{"formula": "saddle point for H migration into the Cu(111) surface", "case": "the most weakly bound atom of an adsorbed layer of 9.9 H atoms/nm² (5 per cell), with the others left on the surface, between its most stable site up to 2.15 Å deep and that 2.15 to 4.3 Å deep", "xc": "rev-vdW-DF2", "largest H-induced displacement of a host atom (all H atoms in the cell combined) [Å]": 0.17, "elastic energy stored in the cell's host lattice by all its hydrogen atoms [eV]": 0.38}
{"formula": "subsurface interstitial O under the ferromagnetic Co(0001) surface", "case": "O coverage of 2.1 atoms/nm², most favorable site at most 2.15 Å beneath the surface", "xc": "rev-vdW-DF2", "maximum host-atom displacement Δr_max [Å]": 0.28, "strain energy in the host matrix [eV]": 1.15}